Calculated properties

crystal	symmetry	system	experiment	method	result
titanium rhodium boride (Ti2Rh6B)	Fm-3m	-	a = 7.819 Å (298 K)	r2SCAN	unit-cell parameter a 7.835 Å; ρ_calc 9.997 g/cm3; mean nearest-neighbour distance 2.189 Å; minimum interatomic distance 2.023 Å
nickel	-	In on a lattice site (InNi), 1 in 27	-	PBEsol	unit-cell parameter a 3.498 Å; average distance from the dopant site to its 12 nearest neighbors 2.529 Å; ΔV_atom/V_atom 2.990 %
In6P2As3Sb	C2	-	-	r2SCAN	unit-cell parameter a 6.116 Å; lattice constant b 18.32 Å; lattice parameter c 6.116 Å
Co-Pd-Ni compound Co7Pd3Ni2	Amm2	Cd substituting for Pd (CdPd) (next to 6 Co, 2 Ni and 4 Pd), 1 in 9	-	PBEsol	unit-cell parameter a 8.208 Å; lattice constant b 2.579 Å; lattice parameter c 13.23 Å; average distance from the dopant site to its 12 nearest neighbors 2.645 Å; ΔV_atom/V_atom 0.775 %